Computed values

At the r2SCAN on HSE06 geometries level, a pair made of oxygen-site chlorine and zirconium-site lanthanum (ClO–LaZr) in baddeleyite (ZrO2) (charge -1, spin 1/2, on the O site with 3 Zr at a mean 2.09 Å, about C1 symmetry, nucleus: Zr with 7 O at 2.05 to 2.28 Å, 5.57 Å from the atom with the most spin) (remark: hardly checked against measurements for such a metal; the orbital term is left out, and may be large; the isotropic part lacks core polarization; in a test radical the isotropic part was over 25% off the all-electron value) shows an axial hyperfine parameter b of ⁹¹Zr (defined by A∥ = a + 2b) of 0.34 MHz.
At the DFT-HSE06 level, a pair made of hafnium-site yttrium and a hydrogen interstitial (Y_Hf–H_i) in Hf1 O4 Zr1 in No. 7 (polar orthorhombic phase, Hf and Zr in alternate (001) planes, charge -1, spin 1/2, about C1 symmetry, nucleus: Zr with 7 O at 2.10 to 2.30 Å and 1 H at 2.57 Å, with the most spin) (remark: hardly checked against measurements for such a metal; this charge is never the stable one; the orbital term is left out, and may be large; the isotropic part lacks core polarization) shows an axial hyperfine parameter b of ⁹¹Zr (defined by A∥ = a + 2b) of -17.2 MHz.